Calculated properties

HSE06+rVV10 on r2SCAN+rVV10 geometries run on single Pb adatom on suspended single-layer 1H-MoS2 in which one vertical S pair is replaced by O, adsorption minimum, periodically repeated 81-atom sheet finished: E_HOMO vs. vacuum level on the side with the atom = -4.47 eV, bottom empty electronic level, measured from the vacuum level on the side where the atom sits = -4.12 eV